{"compound": "In–O bond cleavage in In(OH)2(H2O)-OIn(OH)2(H2O) (a cluster model of In2O3) by Cl⁻ in aqueous solution", "system": "3 further explicit waters, etchant at 1 mol/L, a path on which the metal first binds the new group", "method": "ωB97M-V/C-PCM//B3LYP-D4", "remark": "this method missed its lab check; the change with temperature is unreliable; the metal has fewer neighbors than in many solids, so may react far more easily than its film; the metal may hold too few waters; ωB97M-V's barriers on metals are below measured ones; forms with a further bridge, which can be much lower, were left out", "log10 of the Eyring rate constant per bond (s⁻¹) at 80 °C and 1 M etchant": 6.5}
{"compound": "clean Si(001)-2×1, with its top layer of P", "system": "neutral Sb atom on Si's site, 2.36 nm² cell", "method": "HSE06-D3(BJ)//r2SCAN+rVV10", "remark": "a carrier lies partly on the slab's underside; a state is metallic, and so sensitive to the k-mesh; its electronic state is in doubt; its k-points omit Γ, so the gap may be too wide", "calculated gap of the thin slab with its surface states (with Sb in the fourth atomic layer (between the dimer rows)) [eV]": 0.11, "highest occupied level of the slab (with Sb in the fourth atomic layer (between the dimer rows), relative to vacuum) [eV]": -4.62, "lowest unoccupied level of the slab (with Sb in the fourth atomic layer (between the dimer rows), relative to vacuum) [eV]": -4.51, "calculated slab band gap including surface states, with Sb in the sixth atomic layer [eV]": 0.08, "calculated gap of the thin slab with its surface states (with Sb in the ninth atomic layer) [eV]": 0.06}